DFT results

crystal	space group	system	functional	calculated band gap [eV]	experiment
orthorhombic MgCaGe(001) surface	Pnma	16.6 Å thick	r2SCAN+rVV10	0.25	-
monoclinic GaInS2(010) surface	P21/m	5.5 Å thick	HISS	2.49	-
tetragonal PtNb2(101) surface	I4/mcm	6.0 Å thick	hybrid DFT (HSE06)	0.00	bulk PtNb2 (P42/mnm): band gap = 0 eV (a metal, no gap)
Ta2RuCoSi2	R-3m	(11-20) surface, 3.9 Å film	DFT (PBEsol)	0.00	-
orthorhombic InScN2(010) surface	Pmc21	18.3 Å thick	DFT (r2SCAN)	1.51	-
Mg4ZnIn5	P-1	(100) surface, 10.1 Å film	r2SCAN+D3(BJ)-ATM	0.00	-
monoclinic Y5CS5	C2/m	-	HISS	0.00	-
Sr2SbBr	I41/amd	-	hybrid DFT (HSE06)	1.64	-
hexagonal Ga4MgSr(11-20) surface	P-6m2	6.6 Å thick	hybrid DFT (HSE06)	0.00	-
FePt3Ga	C2/c	-	DFT (PBEsol)	0.00	-
TaRh2	Cmcm	-	HISS	0.00	-
hexagonal GaNi2Ca(11-20) surface	P63/mmc	10.2 Å thick	hybrid DFT (HSE06)	0.00	-
tetragonal Bi2AlGa(110) surface	I-42d	4.5 Å thick	MS-B86bl	0.92	-
triclinic PtSnTe2S2	P-1	-	OFR2	0.00	-
RbAuTe	P63/mmc	(11-20) surface, 4.7 Å film	DFT (PBEsol)	1.41	-
orthorhombic PdK2F3Br(010) surface	Amm2	19.8 Å thick	hybrid DFT (HSE06)	2.57	-